Calculated properties

## monoclinic Mo5 Nb2 W5 (space group C2/m, no. 12), Re on the W site (ReW) (next to 3 Mo, 2 Nb and 3 W), x_Re = 6.67%
DFT (r2SCAN) results
a-axis length: 9.550 Å
cell length b: 4.492 Å
unit cell dimension c: 9.526 Å
⟨d⟩ from the doped site to its 8 NNs: 2.741 Å
per-atom volume change ΔV/V0: -0.165 %

## cubic As1 Zr1 (space group Fm-3m, no. 225)
DFT (r2SCAN) results
a-axis length: 5.461 Å
density: 6.777 g/cc
⟨dNN⟩: 2.730 Å
mean nearest-neighbour (NN) distance of arsenic for a coordination number of 6: 2.730 Å
experimental value: a = 5.434 Å (B1)

## Rh3Si (space group I4/mcm), In substituting for Si, 1 in 8
DFT (r2SCAN) results
a-axis length: 5.185 Å
unit cell dimension c: 8.093 Å
⟨d⟩ from the doped site to its 8 NNs: 2.664 Å
per-atom volume change ΔV/V0: 2.028 %

## orthorhombic K1 Na1 Pt1 Te2 (space group Cmc21, no. 36)
DFT (r2SCAN) results
a-axis length: 3.988 Å
cell length b: 12.27 Å
unit cell dimension c: 12.38 Å

## trigonal Al1 In1 P1 Sb1 (space group P3m1, no. 156)
DFT (r2SCAN) results
a-axis length: 4.218 Å
unit cell dimension c: 7.076 Å

## tetragonal Ag1 Zn4 (space group I4/m, no. 87)
DFT (r2SCAN) results
a-axis length: 6.154 Å
unit cell dimension c: 3.871 Å
density: 8.367 g/cc
⟨dNN⟩: 2.696 Å
minimum atomic pair distance r_min: 2.681 Å

## tetragonal Al1 Co3 Ge4 Y2 (space group P-4m2, no. 115)
DFT (r2SCAN) results
remark: doubtful: the cells may be in different spin or electronic states, so their differences needn't come from the stated change
a-axis length: 4.021 Å
unit cell dimension c: 10.07 Å

## rhombohedral Ag1 C1 N1 O1 (space group R-3, no. 148)
hybrid DFT (HSE06) results
a-axis length: 16.11 Å
unit cell dimension c: 5.762 Å
experimental value: a = 15.427, c = 5.726 Å (trigonal, single crystal, X-ray diffraction)